{"compound": "Rb₂Na₁₂Sr₃Te₁₀", "space_group": "R3̄m", "method": "vdW-DF-cx", "V/N [Å³ per atom]": 35.0}
{"compound": "Ti₂GeSi₃", "space_group": "Pmma", "system": "(001) facet", "method": "r2SCAN meta-GGA", "remark": "on (001), next to Ge and Ti", "r2SCAN dissociative adsorption energy of H₂O (adjacent fragments) [eV]": -0.07}
{"compound": "Ta₃Zn", "space_group": "P4/nmm", "method": "r2SCAN meta-GGA", "V/N [Å³ per atom]": 17.2}
{"compound": "HgNiF₆", "space_group": "R3̄", "method": "r²SCAN+rVV10", "V/N [Å³ per atom]": 12.2}
{"compound": "ScTiFe₄", "space_group": "F4̄3m", "method": "r2SCAN meta-GGA", "ΔEf [eV per atom]": -0.21}
{"compound": "LiScTi₂O₆", "space_group": "R3", "system": "neutral vacant oxygen site", "method": "r2SCAN meta-GGA", "net magnetic moment of the vacancy supercell relative to the pristine supercell [μ_B]": 0.00}
{"compound": "X2-Sc₂SiO₅", "system": "helium at an interstitial site", "method": "r2SCAN meta-GGA", "He binding energy (one added atom) [eV]": -0.74, "partial atomic volume of a single added He atom [Å^3]": 1.6, "M_tot(host cell + one He atom) − M_tot(host cell) [μ_B]": 0.00}
{"compound": "Ag₇MgAl₇TcF₃₂", "space_group": "P1", "method": "r2SCAN meta-GGA", "V/N [Å³ per atom]": 12.3}